Computed values

formula; space group; theory; theoretical band gap [eV]
calcium platinum zinc silicide (CaPt2ZnSi); P4/nmm, No. 129; HSE06; 0.0